C$_4$H$_6$O$_2$ (Fdd2), at p = 4 GPa
functional: r2SCAN+D3(BJ)
calculated energy band gap: 5.05 eV

CsH$_5$O$_8$P$_2$ (P$\bar{1}$), +3% (100) biaxial strain
functional: GW (G₀W₀@r2SCAN)
calculated energy band gap: 8.85 eV

GaPd$_6$W (P4/mmm), -2% (100) biaxial strain
functional: DFT (PBEsol)
calculated energy band gap: 0.00 eV

Bi2VAlO6 (#123)
functional: DFT (r2SCAN)
calculated energy band gap: 0.00 eV

Au$_2$Bi$_2$SbSn (Cm), at p = 3 GPa
functional: HISS+SOC
calculated energy band gap: 0.00 eV

O$_3$SrTl (Pm$\bar{3}$m)
functional: hybrid DFT (HSE06)
calculated energy band gap: 0.00 eV

PbSe$_3$Zr (Amm2)
functional: DFT (r2SCAN)
calculated energy band gap: 0.26 eV

Y2Ni3ZnGe4 (P-4m2), at 8 GPa
functional: DFT (LDA)
calculated energy band gap: 0.00 eV

Nb$_3$Pd$_2$ (I4/mmm)
functional: HSE03
calculated energy band gap: 0.00 eV

CdGaGeInN$_4$ (I$\bar{4}$), uniaxial [100] strain of -1%
functional: SOGGA11-X
calculated energy band gap: 3.59 eV

AsHfPd (P$\bar{6}$2m)
functional: DFT (r2SCAN)
calculated energy band gap: 0.00 eV

Cl$_6$K$_2$Ta (Fm$\bar{3}$m), +1% (110) biaxial strain
functional: DFT (PBEsol)
calculated energy band gap: 0.00 eV

YZnPb (P63/mmc), -1.5% biaxial strain in the (11-20) plane
functional: hybrid DFT (HSE06)
calculated energy band gap: 0.00 eV

Ta3W2Ru (Cmmm)
functional: DFT (PBEsol)
calculated energy band gap: 0.00 eV

MoSi2 (Pnma)
functional: hybrid DFT (HSE06)
calculated energy band gap: 0.00 eV

CoSi$_2$WZr (I$\bar{4}$m2), +3% biaxial (001) strain at constant perpendicular cell length
functional: rMS-RPBEl
calculated energy band gap: 0.00 eV